Crystal; Symmetry; Theory; Remark; Result
tetragonal ordered SrGe0.5Si0.5N2; I-4, No. 82; PBEsol; -; "direction-averaged hole mass m_h (harmonic mean) 1.295 m_0; VRH shear modulus G 66.07 GPa; Young's modulus (Voigt–Reuss–Hill average) 168.9 GPa; single-crystal elastic constant C11 288.5 GPa; single-crystal elastic constant C12 74.77 GPa"
tetragonal ordered CsNa0.75Li0.25Se; I-42m, No. 121; PBEsol; -; "direction-averaged hole mass m_h (harmonic mean) 1.026 m_0; VRH shear modulus G 10.20 GPa; Young's modulus (Voigt–Reuss–Hill average) 26.17 GPa; maximum phonon frequency at Γ (simulation cell) 256.6 cm-1; energy of mixing ΔE_mix (reference states: CsNaSe and CsLiSe, both in space group P4/nmm) 10.12 meV per atom; VRH Poisson's ratio 0.283"
triclinic PbSi3Ge8; P1, No. 1; r2SCAN; -; "direction-averaged hole mass m_h (harmonic mean) 0.076 m_0; maximum phonon frequency at Γ (simulation cell) 397.7 cm-1; energy of mixing ΔE_mix (reference states: PbGe2 and SiGe2, both in space group Imm2) 24.78 meV per atom"
rhombohedral ordered Hf0.75Zr0.25Cl2; R3m, No. 160; optB88-vdW; -; "direction-averaged hole mass m_h (harmonic mean) 0.602 m_0; energy of mixing ΔE_mix (reference states: ZrCl2 and HfCl2, both in space group R3m) -0.082 meV per atom"
orthorhombic Rb2Ag2HfS4; C222, No. 21; HLE17; -; direction-averaged hole mass m_h (harmonic mean) 1.123 m_0
rhombohedral CsRb2LaI6; R3, No. 146; HSE06; doubtful; direction-averaged hole mass m_h (harmonic mean) 6.351 m_0
monoclinic As2SSe2; C2/m, No. 12; r²SCAN+D3(BJ); -; direction-averaged hole mass m_h (harmonic mean) 0.445 m_0
tetragonal AlBP2; P-4m2, No. 115; LDA; -; direction-averaged hole mass m_h (harmonic mean) 0.315 m_0
K2CaCdBi2; P-4m2; PBEsol; doubtful: the gap is so narrow that the bands may be inverted; direction-averaged hole mass m_h (harmonic mean) 0.107 m_0
trigonal RbAg3Te2; P-3m1, No. 164; LDA; doubtful: it relaxed to a cell whose proportions differ from the given one's by over 8%; "direction-averaged hole mass m_h (harmonic mean) 0.422 m_0; VRH shear modulus G 12.28 GPa; Young's modulus (Voigt–Reuss–Hill average) 31.11 GPa; single-crystal elastic constant C11 47.24 GPa; single-crystal elastic constant C12 16.13 GPa"
Sr2ZnO3; Immm; MS-PBEl; -; direction-averaged hole mass m_h (harmonic mean) 1.764 m_0
rhombohedral AuTaO3; R-3c, No. 167; PBEsol; -; "direction-averaged hole mass m_h (harmonic mean) 1.107 m_0; VRH shear modulus G 61.84 GPa; Young's modulus (Voigt–Reuss–Hill average) 170.0 GPa; single-crystal elastic constant C11 317.0 GPa; single-crystal elastic constant C12 171.6 GPa"
W4S6TeSe; Cm; vdW-DF-C09; -; "direction-averaged hole mass m_h (harmonic mean) 0.770 m_0; energy of mixing ΔE_mix (reference states: W2S3Se and W2S3Te, both in space group Pm) 1.221 meV per atom"
orthorhombic SrMg2Si2O7; Imm2, No. 44; PBEsol; doubtful; direction-averaged hole mass m_h (harmonic mean) 3.332 m_0
tetragonal Ba4Ca2HfO8; I4/mmm, No. 139; r2SCAN; -; "direction-averaged hole mass m_h (harmonic mean) 0.922 m_0; maximum phonon frequency at Γ (simulation cell) 577.9 cm-1"
rhombohedral ordered Mg0.5Cd0.25Zn0.25S; R3m, No. 160; mBJ; -; direction-averaged hole mass m_h (harmonic mean) 0.787 m_0
FrYS2; P63/mmc; PBEsol; -; "direction-averaged hole mass m_h (harmonic mean) 0.567 m_0; VRH shear modulus G 26.53 GPa; Young's modulus (Voigt–Reuss–Hill average) 66.66 GPa; single-crystal elastic constant C11 79.59 GPa; single-crystal elastic constant C12 27.43 GPa"
orthorhombic ordered Mg0.5Cd0.25Zn0.25Te; Amm2, No. 38; HLE16; -; direction-averaged hole mass m_h (harmonic mean) 0.477 m_0
BaVF6; R-3m; r2SCAN; doubtful; direction-averaged hole mass m_h (harmonic mean) 8.397 m_0
tetragonal Al2SiTe; I-42d, No. 122; MS2; -; direction-averaged hole mass m_h (harmonic mean) 0.294 m_0
trigonal ZrSn2S5Se; P3m1, No. 156; GLLB-SC; -; direction-averaged hole mass m_h (harmonic mean) 0.613 m_0
KNa2BiBr6; R3; LDA; -; "direction-averaged hole mass m_h (harmonic mean) 2.927 m_0; VRH shear modulus G 4.85 GPa; Young's modulus (Voigt–Reuss–Hill average) 13.51 GPa; single-crystal elastic constant C11 26.98 GPa; single-crystal elastic constant C12 19.54 GPa"
Hf2ZrPtS8; C2/m; PBEsol; doubtful: the gap is so narrow that the bands may be inverted; direction-averaged hole mass m_h (harmonic mean) 0.538 m_0
tetragonal ordered Mg0.5Hg0.5GeP2; I-4, No. 82; r2SCAN; -; "direction-averaged hole mass m_h (harmonic mean) 0.270 m_0; maximum phonon frequency at Γ (simulation cell) 386.4 cm-1"
orthorhombic ordered Sr0.5Ca0.5SnO3; Amm2, No. 38; r2SCAN; doubtful; direction-averaged hole mass m_h (harmonic mean) 3.290 m_0
tetragonal KCaAs; P4/nmm, No. 129; WC; doubtful; direction-averaged hole mass m_h (harmonic mean) 1.872 m_0
SrMgO2; P3121; PBEsol; -; "direction-averaged hole mass m_h (harmonic mean) 3.228 m_0; VRH shear modulus G 38.94 GPa; Young's modulus (Voigt–Reuss–Hill average) 102.4 GPa; single-crystal elastic constant C11 154.0 GPa; single-crystal elastic constant C12 78.89 GPa"
orthorhombic Be2PN3; Cmc21, No. 36; PBEsol; -; "direction-averaged hole mass m_h (harmonic mean) 0.968 m_0; VRH shear modulus G 182.1 GPa; Young's modulus (Voigt–Reuss–Hill average) 430.6 GPa; VRH Poisson's ratio 0.182; polycrystalline P-wave velocity 12.04 km/s"
trigonal MgThI6; P-31m, No. 162; LDA; -; direction-averaged hole mass m_h (harmonic mean) 0.962 m_0
trigonal TiSi3C4; P3m1, No. 156; PBEsol; -; "direction-averaged hole mass m_h (harmonic mean) 0.724 m_0; VRH shear modulus G 91.04 GPa; Young's modulus (Voigt–Reuss–Hill average) 237.8 GPa; single-crystal elastic constant C11 414.4 GPa; single-crystal elastic constant C12 111.6 GPa"
rhombohedral ordered Mg0.25Hg0.25Zn0.5Te; R3m, No. 160; r2SCAN; -; direction-averaged hole mass m_h (harmonic mean) 0.249 m_0
monoclinic Cu2NiSiO4; P2/m, No. 10; PBEsol; doubtful; direction-averaged hole mass m_h (harmonic mean) 1.764 m_0